Computed values

We ran HSE06 ΔSCF on r2SCAN+rVV10 geometries on a Xe atom (no bond to the surface) of reacted XeF2 (split into Xe (with no bond to the surface), F (on Ga) and F (on As)) on bare GaAs(110) surface (at a coverage of 0.74/nm²) (remark: its lab check passed, but had no case like this; other products may be lower) and found that its Xe 3d5/2 binding energy (referenced to the vacuum level of the adsorbate-free surface, calibrated to one measured line) is 675.14 eV.